First-principles data

Crystal	Space group	Case	Theory	Ge–Al nearest-neighbour bond length for charge +1 [Å]	Displacement of Ge from the lattice site in charge state +1 [Å]	Ge–Ga nearest-neighbour bond length for charge 0 [Å]	Displacement of Ge from the lattice site in charge state 0 [Å]
GaAl3P4	P-43m	Ge atom occupying a P lattice site, an ordered alloy	DD-RSH-CAM	2.48	0.07	2.41	0.09